Computed values

Calculations on a surface Hf atom (bonded to 6 O, and to O of the adsorbate; 1.8 Å below the adsorbate-free surface's top heavy atom; one of 2 alike) beside the adsorbed product of the step OH* + CF3COOH → O2CCF3* + H2O on hydroxyl-covered monoclinic HfO2(-111) with OH densities of 2.3 nm⁻² (terminal) and 2.3 nm⁻² (bridging) (at a coverage of 0.76/nm²) with HSE06 ΔSCF on r2SCAN+rVV10 geometries (remark: its lab check passed, but had no case like this; the product may have lower forms; less sure for a transition metal in a compound) yield a Hf 4f7/2 core-level shift with respect to the substrate line of 0.14 eV.